Simulation summary

Cd2SeI2 [#164], reaction: release_I | the RPA on a reaction (on r²SCAN's orbitals) | energy to liberate solid I (RPA) 0.94 eV per I atom
SeIBr [#33] | the RPA on a reaction (on r²SCAN's orbitals) | energy to liberate solid I (RPA) -0.25 eV per I atom